Calculations on I41md NbP(101) on R-3m CuCrO2(11-20) with r²SCAN+rVV10 yield a shortest film–substrate distance of 2.05 Å and an interface dipole potential of 0.495 eV. With r²SCAN+rVV10, we obtain for Ta(110) on top of BaGeO3(001), coincidence cell 2 a shortest film–substrate distance of 2.10 Å and an interface dipole potential of 3.50 eV. With r²SCAN with HSE06 band edges, we obtain for a-ZrO2 with a Mo3Ir overlayer (remark: a learned potential made the glass; doubtful) a p-type Schottky barrier height of 3.87 eV. Calculations on NbAu2(11-20) on top of Co2MnSi(110) with r²SCAN+rVV10 yield a work per unit area to separate the interface into two free surfaces of 3.99 J/m², a shortest film–substrate distance of 2.62 Å and a V_CPD of 0.404 eV. With r²SCAN+rVV10, we obtain for Ge2Sb2Te5(0001) on top of Ge4As2Te7(0001) a work per unit area to separate the interface into two free surfaces of 0.348 J/m², a shortest film–substrate distance of 3.91 Å and an interface dipole potential of -0.103 eV. Calculations on tetragonal ZrO2(101) deposited on Sr3GaN3(0001) with r²SCAN+rVV10 with HSE06 band edges yield a ΔEv (ZrO2 relative to Sr3GaN3) of -1.85 eV and a ΔEc (ZrO2 relative to Sr3GaN3) of 2.42 eV. Calculations on Au(110) on top of ScN(100), coincidence cell 2 with r²SCAN+rVV10 yield a shortest film–substrate distance of 2.28 Å and an interface dipole potential of 1.69 eV. Calculations on Sc2O3(110) on top of ScAlN2(110) [wurtzite (10-10)] with r²SCAN+rVV10 yield a work per unit area to separate the interface into two free surfaces of 2.38 J/m², a shortest film–substrate distance of 1.87 Å and an interface dipole potential of -0.174 eV. Calculations on a (10-10)-oriented Cu6GeIn surface (P-6m2, No. 187) with r²SCAN+rVV10 yield a surface energy of 1.27 J/m². Calculations on a PtGe(101) contact to MnTe(0001) with r²SCAN+rVV10 with HSE06 band edges (remark: this method failed a lab check: a barrier's change between two metals on one substrate) yield an n-type Schottky barrier height of 0.613 eV and a p-type Schottky barrier height of 0.452 eV. Calculations on PrOCl(001) deposited on SnO2(110) with r²SCAN+rVV10 with HSE06 band edges (remark: 4f levels left out) yield a ΔEv (PrOCl relative to SnO2) of 0.346 eV and a ΔEc (PrOCl relative to SnO2) of 3.39 eV. Calculations on a SnSe/WSi2N4 heterobilayer with r²SCAN+rVV10 with HSE06 band edges yield a ΔEc (SnSe relative to WSi2N4) of -0.134 eV.